{"compound": "trigonal Sc2HfO4I2", "space_group": "P-3m1", "method": "r2SCAN+D4", "energy relative to the most stable decomposition products [meV/atom]": 101}
{"compound": "ScInSb2O8", "space_group": "C2/c", "method": "DFT-r2SCAN", "energy relative to the most stable decomposition products [meV/atom]": 7}